Calculations on germanium at the nitrogen position (GeN) in α-GaN (charge 0, spin 1/2, about C1 symmetry, nucleus: Ga with 3 N at 1.93 to 1.96 Å and 1 Ge at 2.26 Å, 2.26 Å from the atom with the most spin) with DD-PBE0 on HSE06 geometries yield a quadrupole coupling eQVzz/h of ⁶⁹Ga of 9.96 MHz and a net spin on the atom (in its Voronoi cell) of 0.038 electrons.

Calculations on the zinc-zinc pair (ZnGa–ZnGa) in InGaZnO4 (space group P2/m, No. 10) (Ga and Zn ordered in rows, charge 0, spin 1, about C2h symmetry, nucleus: Ga with 5 O at 1.86 to 2.20 Å, 3.8 Å from the atom with the most spin, mean of 4 alike) with r²SCAN on HSE06 geometries yield a quadrupole coupling eQVzz/h of ⁶⁹Ga of 12.7 MHz and a net spin on the atom (in its Voronoi cell) of 0.000 electrons.

With PBEsol on HSE06 geometries, we obtain for the phosphorus-gallium pair (PSi–GaSi) in alpha-quartz SiO2 (space group P3221, No. 154) (charge -1, spin 1/2, about C1 symmetry, nucleus: Ga with 4 O at 1.79 to 1.83 Å, part of the defect, 3.14 Å from the atom with the most spin) (remark: this charge is never the stable one) a quadrupole coupling eQVzz/h of ⁶⁹Ga of 12.0 MHz and a net spin on the atom (in its Voronoi cell) of 0.001 electrons.

With PBEsol on HSE06 geometries, we obtain for the hydrogen-vacancy pair (H_{i}–Va_{Ga}) in monoclinic Ga2O3 (charge -1, spin 1/2, on the Ga site with 4 O at a mean 1.84 Å, about Cs symmetry, nucleus: Ga with 6 O at 1.92 to 2.09 Å, 1.98 Å from the atom with the most spin, mean of 2 alike) a quadrupole coupling eQVzz/h of ⁶⁹Ga of 10.8 MHz and a net spin on the atom (in its Voronoi cell) of -0.006 electrons.